Computed values

compound	symmetry	method	remark	result
Ba$_{3}$LiMg$_{4}$	P4/mmm	HSE12s	-	density of states within about 0.2 eV of the Fermi level 0.730 states/eV per atom
HgLi$_{2}$SSe$_{3}$Si	Cm	DFT-LDA	doubtful: it includes the strain energy of another functional's geometry	energy of formation -0.77 eV/atom